Simulation summary

## Si(100)-(2×1):H,NH2 with one of each on every dimer and all NH2 along the same edge of the row, surface N atom (bonded to 2 H and Si, and to Ga of the adsorbate; donating an H bond to N; 0.1 Å below the adsorbate-free surface's top heavy atom) beside intact adsorbed GaEt3, surface coverage 0.85 nm⁻²
r²SCAN on r²SCAN+rVV10 geometries results
ground-state partial charge on N from Bader analysis: -1.60 e
atoms-in-molecules (AIM) charge on N with the core vacancy present and its charge counted: -1.43 e

## TiN(111), with a full layer of NH in the places of the next N, surface N atom (bonded to 2 H and 3 Ti; donating an H bond to Br; 0.2 Å above the adsorbate-free surface's top heavy atom) beside reacted HBr (split into Br (with no bond to the surface) and H (on N)), coverage 1.08 per nm²
r²SCAN on r²SCAN+rVV10 geometries results
remark: an idealized termination; other products may be lower
ground-state partial charge on N from Bader analysis: -1.50 e
atoms-in-molecules (AIM) charge on N with the core vacancy present and its charge counted: -1.40 e

## 4H-SiC, pair made of interstitial N and S replacing C (N(i)–S(C)), 4H polytype, charge +1, on the C site with 4 Si at 1.88 to 1.90 Å, atom: N with 1 C at 1.43 Å and 2 Si at 1.64 to 1.90 Å, part of the defect
DFT-r2SCAN results
ground-state q_Bader(N): -1.86 e

## bare Co(0001), N atom (bonded to N, and to Co of the surface) of intact adsorbed N2, coverage 1.19 per nm²
r²SCAN on r²SCAN+rVV10 geometries results
ground-state partial charge on N from Bader analysis: -0.55 e
atoms-in-molecules (AIM) charge on N with the core vacancy present and its charge counted: -0.88 e
Bader electron gain ΔN of the adsorbate in response to core ionization (overestimates the transferred charge): 0.96

## amorphous SiO2 with 4.1 F atoms/nm², N atom (bonded to 3 C, and to Si of the surface) of intact adsorbed NMe3, surface coverage 0.69 nm⁻²
r²SCAN on r²SCAN+rVV10 geometries results
remark: one small patch, and a learned potential made the glass; the surface is metastable, as it has a lower form
ground-state partial charge on N from Bader analysis: -1.21 e
atoms-in-molecules (AIM) charge on N with the core vacancy present and its charge counted: -1.17 e
Bader electron gain ΔN of the adsorbate in response to core ionization (overestimates the transferred charge): 0.12

## wurtzite GaN, Pb replacing Ga (PbGa), defect charge of +1
DFT-r2SCAN results
mean Bader charge on 4 N atoms at 2.1 Å from the defect centre: -1.49 e
net Bader charge of one nitrogen atom located 3.2 Å from the centre of the defect: -1.62 e
net Bader charge of one gallium atom located 3.2 Å from the centre of the defect: 1.62 e
mean Bader charge on 10 Ga atoms at 3.3 Å from the defect centre: 1.62 e

## bixbyite In2O3 [Ia-3], pair made of N replacing O and Mo replacing In (NO–MoIn), charge +2, on the In site with 6 O at 2.13 to 2.23 Å, atom: N with 1 Mo at 1.75 Å and 3 In at 2.36 to 2.45 Å, part of the defect
DFT-r2SCAN results
ground-state q_Bader(N): -1.22 e

## 2H-AlN, pair made of Hf replacing Al and Ca replacing Al (HfAl–CaAl), defect charge of 0
DFT-r2SCAN results
net Bader charge of one nitrogen atom located 1.3 Å from the centre of the defect: -2.05 e
net Bader charge of one nitrogen atom located 2.1 Å from the centre of the defect: -2.21 e
mean Bader charge on 2 N atoms at 2.7 Å from the defect centre: -2.31 e
net Bader charge of one nitrogen atom located 3.1 Å from the centre of the defect: -2.19 e
net Bader charge of one nitrogen atom located 3.2 Å from the centre of the defect: -2.19 e
net Bader charge of one nitrogen atom located 3.7 Å from the centre of the defect: -2.32 e